{"compound": "h-BN", "space_group": "P63/mmc", "system": "C on B's site next to a vacancy of B, at the measured lattice, charge 0, spin 1, about Cs symmetry, nucleus: B with 3 N at 1.40 to 1.45 Å, 1.4 Å from the atom with the most spin", "method": "HSE", "remark": "not fully relaxed; in a test radical the isotropic part was over 25% off the all-electron value", "smallest-magnitude principal value of the ¹¹B hyperfine tensor [MHz]": 2.64, "middle ¹¹B hyperfine tensor eigenvalue (ordered by magnitude) [MHz]": -6.27, "largest-magnitude principal value of the ¹¹B hyperfine tensor [MHz]": -9.48, "part of the ¹¹B hyperfine constant a_iso due to core-electron spin polarization [MHz]": 0.32}
{"compound": "4H-SiC", "system": "Si-site P next to C-site B (P_Si–B_C), 4H polytype, charge +1, spin 1/2, on the quasi-cubic site of C and the quasi-cubic site of Si, about C1 symmetry, nucleus: B with 1 P at 1.87 Å and 3 Si at 1.95 to 2.02 Å, part of the defect and with the most spin", "method": "HSE", "remark": "in a test radical the isotropic part was over 25% off the all-electron value", "smallest-magnitude principal value of the ¹¹B hyperfine tensor [MHz]": -10.9, "middle ¹¹B hyperfine tensor eigenvalue (ordered by magnitude) [MHz]": -11.3, "largest-magnitude principal value of the ¹¹B hyperfine tensor [MHz]": 55.2, "part of the ¹¹B hyperfine constant a_iso due to core-electron spin polarization [MHz]": -29.1}
{"compound": "MgO", "space_group": "Fm-3m", "system": "Mg-site Ti next to Mg-site B (Ti_Mg–B_Mg), charge +1, spin 1, about C1 symmetry, nucleus: B with 3 O at 1.39 to 1.40 Å and 3 Mg at 2.40 to 2.46 Å, part of the defect, 3.13 Å from the atom with the most spin", "method": "HSE", "remark": "in a test radical the isotropic part was over 25% off the all-electron value", "smallest-magnitude principal value of the ¹¹B hyperfine tensor [MHz]": 6.19, "middle ¹¹B hyperfine tensor eigenvalue (ordered by magnitude) [MHz]": 6.80, "largest-magnitude principal value of the ¹¹B hyperfine tensor [MHz]": 9.06, "part of the ¹¹B hyperfine constant a_iso due to core-electron spin polarization [MHz]": -0.49}
{"compound": "sinoite (Si2N2O)", "system": "O-site F next to Si-site B (F_O–B_Si), charge -1, spin 1/2, about C1 symmetry, nucleus: B with 3 N at 1.47 to 1.49 Å, part of the defect, 3.5 Å from the atom with the most spin", "method": "HSE", "remark": "this charge is never the stable one; in a test radical the isotropic part was over 25% off the all-electron value", "smallest-magnitude principal value of the ¹¹B hyperfine tensor [MHz]": 1.36, "middle ¹¹B hyperfine tensor eigenvalue (ordered by magnitude) [MHz]": -1.44, "largest-magnitude principal value of the ¹¹B hyperfine tensor [MHz]": -1.61, "part of the ¹¹B hyperfine constant a_iso due to core-electron spin polarization [MHz]": -0.09}
{"compound": "wurtzite GaN", "space_group": "P6_3mc", "system": "Ga-site Cd next to Ga-site B (Cd_Ga–B_Ga), charge 0, spin 1/2, about C1 symmetry, nucleus: B with 4 N at 1.61 to 1.67 Å, part of the defect, 1.61 Å from the atom with the most spin", "method": "HSE", "remark": "in a test radical the isotropic part was over 25% off the all-electron value", "smallest-magnitude principal value of the ¹¹B hyperfine tensor [MHz]": -15.9, "middle ¹¹B hyperfine tensor eigenvalue (ordered by magnitude) [MHz]": -21.3, "largest-magnitude principal value of the ¹¹B hyperfine tensor [MHz]": -22.7, "part of the ¹¹B hyperfine constant a_iso due to core-electron spin polarization [MHz]": 1.76}